Simulation summary

monoclinic ZrO2, Ta_{Zr}-Y_{Zr} pair, charge +1, spin 1/2, about C1 symmetry, nucleus: Ta with 7 O at 1.91 to 2.23 Å, part of the defect, 3.71 Å from the atom with the most spin | HSE06 (remark: transition-metal guests' couplings missed their lab check; the PAW potential made test molecules' isotropic parts too large; the isotropic part lacks core polarization; in a test radical the isotropic part was over 25% off the all-electron value) | principal ¹⁸¹Ta HFCC (lowest in magnitude): -2.62 MHz | intermediate-magnitude principal value of the ¹⁸¹Ta hyperfine coupling tensor: -3.09 MHz | ¹⁸¹Ta hyperfine tensor principal value of largest magnitude: -3.35 MHz
rutile SnO2, Ta_{Sn}-V_{Sn} pair, charge -2, spin 1/2, about C1 symmetry, nucleus: Ta with 6 O at 1.82 to 2.15 Å, part of the defect, 5.03 Å from the atom with the most spin | HSE06 (remark: transition-metal guests' couplings missed their lab check; the PAW potential made test molecules' isotropic parts too large; the isotropic part lacks core polarization; in a test radical the isotropic part was over 25% off the all-electron value) | principal ¹⁸¹Ta HFCC (lowest in magnitude): -0.10 MHz | intermediate-magnitude principal value of the ¹⁸¹Ta hyperfine coupling tensor: 0.11 MHz | ¹⁸¹Ta hyperfine tensor principal value of largest magnitude: -0.13 MHz
monoclinic HfO2 [P2_1/c], Ta_{Hf}-Y_{Hf} pair, charge +1, spin 1/2, about C1 symmetry, nucleus: Ta with 7 O at 1.90 to 2.20 Å, part of the defect, 3.71 Å from the atom with the most spin | HSE06 (remark: transition-metal guests' couplings missed their lab check; the PAW potential made test molecules' isotropic parts too large; the isotropic part lacks core polarization; in a test radical the isotropic part was over 25% off the all-electron value) | principal ¹⁸¹Ta HFCC (lowest in magnitude): -1.86 MHz | intermediate-magnitude principal value of the ¹⁸¹Ta hyperfine coupling tensor: -2.29 MHz | ¹⁸¹Ta hyperfine tensor principal value of largest magnitude: -2.49 MHz